## monoclinic (P21/c) Hf0.5Zr0.5O2 with Fe on 18.8% of the cation sites and compensating vacancies on 4.69% of the O sites, stress-free, one quasi-random Hf13Zr13Fe6O61 cell
r2SCAN+rVV10 results
remark: an electronic state is unsure
mean Fe charge state from Bader partitioning, positive for electron loss: 1.86 e
mean Hf charge state from Bader partitioning, positive for electron loss: 2.71 e
mean Zr charge state from Bader partitioning, positive for electron loss: 2.68 e
mean O charge state from Bader partitioning, positive for electron loss: -1.33 e

## Fe-doped, O-deficient tetragonal ZrO2 (P42/nmc) with Fe on 18.8% of cation sites and compensating vacancies on 4.69% of O sites, fully relaxed, single Zr26Fe6O61 SQS
r2SCAN+rVV10 results
remark: the tetragonal cell is distorted, and is tetragonal only on average; an electronic state is unsure
mean Fe charge state from Bader partitioning, positive for electron loss: 1.85 e
mean Zr charge state from Bader partitioning, positive for electron loss: 2.68 e
mean O charge state from Bader partitioning, positive for electron loss: -1.33 e

## Fe-doped monoclinic ZrO2 (P21/c) with Fe on 12.5% of cation sites and charge-compensating vacancies on 3.12% of O sites, fully relaxed, single Zr28Fe4O62 SQS
r2SCAN+rVV10 results
mean Fe charge state from Bader partitioning, positive for electron loss: 1.86 e
mean Zr charge state from Bader partitioning, positive for electron loss: 2.67 e
mean O charge state from Bader partitioning, positive for electron loss: -1.33 e

## Fe:Hf0.5Zr0.5O2 in the antipolar Pbca phase, 6.25 cation% Fe, with compensating V_O on 1.56% of O sites, fully relaxed, single Hf15Zr15Fe2O63 SQS
r2SCAN+rVV10 results
mean Fe charge state from Bader partitioning, positive for electron loss: 1.86 e
mean Hf charge state from Bader partitioning, positive for electron loss: 2.72 e
mean Zr charge state from Bader partitioning, positive for electron loss: 2.69 e
mean O charge state from Bader partitioning, positive for electron loss: -1.35 e